DFT results

compound	symmetry	expt.	functional	result
MgZn₃Se₄	I-42m	-	HSE	Young's modulus 65.9 GPa; shear modulus 25 GPa; bulk modulus 59 GPa
chalcopyrite CuInS2	I-42d	bulk modulus 71.1 GPa (chalcopyrite)	HSE	Young's modulus 72 GPa; shear modulus 27 GPa; bulk modulus 68 GPa
CuV2O6	P-1	-	r2SCAN+U	Young's modulus 74 GPa
Sr₂CdAs₂	Cmc2₁	-	HSE	Young's modulus 65.7 GPa; shear modulus 26 GPa; bulk modulus 42 GPa; universal index of elastic anisotropy 0.39
GdFeB₄	Pbam	-	r²SCAN	Young's modulus 415 GPa
CdZnGe₂P₄	I-4	-	HSE	Young's modulus 115.3 GPa; shear modulus 46 GPa; bulk modulus 79 GPa; universal index of elastic anisotropy 0.51
Th₃B₂N₃	Cmmm	-	r2SCAN+rVV10	Young's modulus 272 GPa